Computed values

formula, system, theory, remark, ¹⁷O quadrupolar coupling constant C_Q [MHz]
amorphous InGaZnO4, "O atom (bonded to 2 Ga and 1 Zn; 2.97 Å from the defect) at an O vacancy holding one H (charge +1; as H on metal; the missing O was bonded to 2 In, 1 Ga and 1 Zn; nearest metals In at 2.0 Å, Zn at 2.1 Å, Ga at 2.2 Å, In at 2.8 Å and Zn at 3.2 Å)", LAK on r2SCAN geometries, such values missed their lab check; a learned potential made the glass, 3.53